DFT results

With SevenNet-l3i5 (machine-learned potential), we obtain for a Hf-for-La substitution (HfLa) in rhombohedral LaAlO$_3$ (1-in-8 replacement) an energy of substitution of 2.74 eV.

With DFT (PBE), we obtain for a Ta-for-Zr substitution (TaZr) in ZrSiC$_2$ (P6$_3$mc, hexagonal) (1-in-8 replacement) (remark: doubtful: it includes the strain energy of another functional's geometry) an energy of substitution of 0.57 eV.